Calculated properties

formula	space group	case	theory	remark	result
single Sb_Al defect in the first atomic layer of IrAl(110) (Al/Ir termination)	-	-	rev-vdW-DF2	this method missed its lab check on pure metals	formation energy of substitutional Sb at the Al site relative to SbH3(g) − 3/2 H2(g) and Al(s) -1.19 eV; E_segr from a like site at 4.4 Å depth to this site (negative if exothermic) -3.51 eV
copper	Fm-3m, cubic	in biaxial tension in (110), equal strains in the plane, free along its normal	r2SCAN	not checked against measurements; approximate; only a few wavevectors were tested	critical true stress σ_c (elastic instability occurs first) 16.0 GPa; biaxial ε_eng at instability onset 7.3 %